Simulation summary

tetragonal Ir3Co4Pt [P4mm] was studied in MACE-MPA-0 (machine-learned potential), where its formation enthalpy equals 0.07 eV/atom.

tetragonal La2Zn5Ga3 [P-4m2] was studied in PET-OMat-S (machine-learned potential), where its formation enthalpy equals -0.46 eV/atom.

monoclinic MgSn2CdTe4 [P2/m] was studied in hybrid DFT (HSE06), where its formation enthalpy equals -0.45 eV/atom.

rhombohedral BaCa2Cu2In2 [R-3m] was studied in optPBE-vdW, where its formation enthalpy equals -0.26 eV/atom.

Within rev-vdW-DF2, trigonal TiPt2S2Se4 [P3m1] is found to have a formation enthalpy of -0.68 eV/atom.

cubic CaGeTe2 [Fd-3m] was studied in hybrid DFT (HSE06), where its formation enthalpy equals -0.86 eV/atom.

Within DFT (PBEsol), trigonal ordered Sn0.375Ge0.25Si0.375 [P3m1] is found to have a formation enthalpy of 0.16 eV/atom.

Na2PdI6 [R-3] was studied in HSE06+D3(BJ), where its formation enthalpy equals -1.02 eV/atom.

Within SG4, orthorhombic Mo3PtB4 [Pmmm] is found to have a formation enthalpy of -0.43 eV/atom.

Within hybrid DFT (HSE06), orthorhombic Li7Cu [Pmmm] (remark: doubtful: it includes the strain energy of another functional's geometry) is found to have a formation enthalpy of 0.01 eV/atom.

Within r²SCAN+D3(BJ), monoclinic TiTa2NbS8 [P2/m] is found to have a formation enthalpy of -1.35 eV/atom.

Ni3N2 [R-3c] was studied in DFT (PBEsol), where its formation enthalpy equals 0.38 eV/atom.

rhombohedral Cs3TlF4 [R3m] was studied in DFT (r2SCAN), where its formation enthalpy equals -2.64 eV/atom.

Within DFT (r2SCAN), monoclinic LiMgAg2Au3 [C2] is found to have a formation enthalpy of -0.26 eV/atom.

Within DFT (r2SCAN), tetragonal Ba2FeF6 [I4/mmm] is found to have a formation enthalpy of -3.60 eV/atom.

Within vdW-DF2, monoclinic FeV2TeO5 [Cm] (remark: doubtful: it includes the strain energy of another functional's geometry) is found to have a formation enthalpy of -1.78 eV/atom.

Within optPBE-vdW, tetragonal Ti3TaCo4 [P4/mmm] is found to have a formation enthalpy of -0.35 eV/atom.

RuNi5 [Amm2] was studied in DFT (r2SCAN) (remark: doubtful), where its formation enthalpy equals 0.10 eV/atom.

Within DFT (PBEsol), trigonal AlIn5P6 [P31m] is found to have a formation enthalpy of -0.26 eV/atom.

Within PET-OMat-S (machine-learned potential), TaMoN [P4/nmm] is found to have a formation enthalpy of -0.78 eV/atom.

Within hybrid DFT (HSE06), Ti4AuTl3 [P4/mmm] (remark: doubtful: it includes the strain energy of another functional's geometry) is found to have a formation enthalpy of -0.01 eV/atom.

tetragonal Fe2InSi [P4/mmm] (ferromagnetically ordered) was studied in DFT-LDA (remark: doubtful: it includes the strain energy of another functional's geometry), where its formation enthalpy equals -0.18 eV/atom.

Within DFT (PBEsol), trigonal SrPtTeO6 [P312] is found to have a formation enthalpy of -1.54 eV/atom.

Zr6C2N [P-31m] was studied in DFT (r2SCAN), where its formation enthalpy equals -0.95 eV/atom.

Within hybrid DFT (HSE06), HgMg7S6Se2 [P3m1] is found to have a formation enthalpy of -1.34 eV/atom.

orthorhombic Pt5Al [Cmmm] was studied in PET-OMat-S (machine-learned potential), where its formation enthalpy equals -0.47 eV/atom.

Within TPSS, rhombohedral Pb2MgSn2Se5 [R-3m] (remark: doubtful: it includes the strain energy of another functional's geometry) is found to have a formation enthalpy of -0.68 eV/atom.

Within WC, cubic SrBaHfVO6 [F-43m] (ferromagnetically ordered) is found to have a formation enthalpy of -3.06 eV/atom.

Within DFT (PBEsol), trigonal InAl5As4P2 [P3m1] is found to have a formation enthalpy of -0.41 eV/atom.

Within WC, monoclinic MgZrFeGe2 [C2/m] (remark: doubtful: it includes the strain energy of another functional's geometry) is found to have a formation enthalpy of -0.39 eV/atom.

monoclinic AuGe4P2 [C2/m] was studied in SevenNet-0 (machine-learned potential), where its formation enthalpy equals -0.02 eV/atom.

Within PET-OMat-S (machine-learned potential), orthorhombic FeAl5Cd [Ama2] is found to have a formation enthalpy of -0.09 eV/atom.